Calculated properties

Crystal & System & Method & Remark & lg(D / cm² s⁻¹) at 100 °C for q = +2 & lg(D / cm² s⁻¹) at 200 °C for q = +2 & lg(D / cm² s⁻¹) at 300 °C for q = +2 & lg(D / cm² s⁻¹) at 400 °C for q = +2 \\
\hline
oxygen vacancy (V_O) in low-density amorphous InGaZnO4 (ρ = 5.53 g/cm³) & simulation cell of 168 atoms, sample ID 8 & HISS + transition-state theory with r2SCAN prefactors & a learned potential made the glass; not checked against measurements & -21.6 & -17.5 & -14.8 & -13.0 \\